Simulation summary

Task: estimate the r²SCAN result for a neutral Nb-on-V antisite (next to 3 C and 3 N) in Nb3V2CN4 in P3m1 (40-atom cell, from the pure elements).
Answer: formation energy E_f -0.05 eV

Q: What does r²SCAN give for CaRuAsF (100) in P4/nmm, no. 129 (8.1 Å film)?
A: The mean NN distance is 2.337 angstrom, the film thickness measured between the outermost atomic centers is 6.330 angstrom and the shortest interatomic distance d_min is 2.278 angstrom.

Task: estimate the r²SCAN result for BaSrMgPd (112̄0) in R3m, no. 160 (9.1 Å film).
Answer: mean NN distance 2.881 angstrom, film thickness measured between the outermost atomic centers 7.614 angstrom and shortest interatomic distance d_min 2.544 angstrom

Q: What does PBEsol give for CaHgBr2 in R-3m?
A: The directional harmonic mean hole mass ⟨1/mh*⟩⁻¹ is 1.355 m0, the elastic constant C11 is 19.82 GPa, the elastic constant C12 is 4.40 GPa, the elastic constant C13 is 0.89 GPa and the elastic constant C33 is 5.84 GPa.

Q: What does PBEsol give for lead substituting for indium (site 3 of 3) in In₃N₂P in Cmc2₁, no. 36 (1 in 12)?
A: The N(E) within ~0.4 eV of EF is 0.117 states/eV per atom.

Task: estimate the LDA result for a neutral P vacancy (next to 1 Al and 3 Ga) in Ga2Al2NP3 in R3m (32-atom cell) (remark: doubtful).
Answer: total magnetic moment per cell 0.001 μB and largest on-site spin moment 0.000 μB

Q: What does HSE06 give for KCdFCl2 in P21/m?
A: The ΔHf is -1.89 eV atom⁻¹.

Task: estimate the r²SCAN result for ScMnSi (001) in P4/nmm, no. 129 (13.3 Å film).
Answer: vacuum work function 3.25 eV

Q: What does r²SCAN+rVV10 give for HfIrCoIn in Imm2, no. 44?
A: The N(E) within ~0.4 eV of EF is 0.321 states/eV per atom, the spin polarization near the Fermi level is 58.00 % and the largest on-site spin moment is 1.381 μB.

Q: What does EAM (force field) give for AgCu₉ in Pmmm, no. 47?
A: The shear modulus (VRH average) is 42.69 GPa, the Young's modulus (Voigt–Reuss–Hill average) is 116.0 GPa, the polycrystalline Poisson's ratio ν (Hill average) is 0.358, the polycrystalline P-wave velocity is 4.618 km s⁻¹, the speed of sound (shear waves, polycrystal) is 2.169 km s⁻¹ and the elastic Debye temperature θD is 313.7 K.

Q: What does WC give for Cs₂SCl₄Br₂ in I4/mmm, no. 139 (remark: doubtful: it includes the strain energy of another functional's geometry)?
A: The ΔHf is -1.09 eV atom⁻¹.

Task: estimate the r²SCAN result for Cd substituting for Al (4-fold site) in Sr2Pt4Al3Si in C222 (1 in 9).
Answer: N(E) within ~0.4 eV of EF 0.421 states/eV per atom

Q: What does PBEsol give for Ca₃ZrPd₄ (110) in P4/mmm, no. 123 (4.8 Å film)?
A: The vacuum work function is 3.07 eV.

Q: What does PET-OMat-S (machine-learned potential) give for hafnium substituting for vanadium in VPt₄ in C2/m, no. 12 (1 in 6)?
A: The substitution energy E_sub is -1.77 eV.

Task: estimate the LDA result for NbReS₄ in P1̄, no. 2.
Answer: N(E) within ~0.4 eV of EF 0.378 states/eV per atom

Q: What does PET-OMAD-S+D3(BJ) (machine-learned potential) give for Al2GeSe in I-42d?
A: The elastic constant C44 is 35.81 GPa, the polycrystalline Poisson's ratio ν (Hill average) is 0.302, the polycrystalline P-wave velocity is 5.167 km s⁻¹, the speed of sound (shear waves, polycrystal) is 2.752 km s⁻¹ and the elastic Debye temperature θD is 322.0 K.

Q: What does TASK give for Pb substituting for In in CeAg2In in Fm-3m (1 in 8)?
A: The N(E) within ~0.4 eV of EF is 0.720 states/eV per atom, the spin polarization near the Fermi level is 55.55 %, the total magnetic moment per cell is 7.859 μB and the largest on-site spin moment is 0.920 μB.

Q: What does PBEsol give for a neutral zirconium interstitial in Hf₂Zr₂Co₂In₅ in P2/m, no. 10 (33-atom cell, from the pure elements) (remark: doubtful: a label or description may not fit the structure that was computed)?
A: The formation energy E_f is 2.70 eV.

Task: estimate the HSE06 result for boron substituting for carbon (site 3 of 5) in W₂TiSi₂C₅ in R3m, no. 160 (1 in 20).
Answer: N(E) within ~0.4 eV of EF 0.252 states/eV per atom

Task: estimate the PBEsol+D3 result for AgCu₂Al₂ in P4/mbm, no. 127 (remark: doubtful: it includes the strain energy of another functional's geometry).
Answer: ΔHf -0.16 eV atom⁻¹

Task: estimate the r²SCAN result for bromine substituting for tellurium in Hf₆NiTe₂ in P31m, no. 157 (1 in 6).
Answer: substitution energy E_sub 1.81 eV

Task: estimate the HSE06 result for ScNiCu in Cmcm, no. 63.
Answer: calculated E_gap 0.00 eV

Q: What does PBEsol give for the (110) surface of Ti4NbRu5 in P4/mmm (8.7 Å film)?
A: The γ_surf is 2.72 J/m².

Task: estimate the r²SCAN result for TiPdZnAl in F-43m.
Answer: a-axis lattice constant 6.191 angstrom